Calculated properties

With RPBE on rescaled r²SCAN geometries, we obtain for one C atom captured by the Hf monovacancy in cubic HfN (Fm-3m) (remark: not checked against measurements) a log10 of the vacancy-to-host-atom ratio at which half of the carbon is trapped at 100 °C of -8.3, a log10 of the vacancy-to-host-atom ratio at which half of the carbon is trapped at 400 °C of -4.4 and a log10 of the vacancy-to-host-atom ratio at which half of the carbon is trapped at 800 °C of -2.6.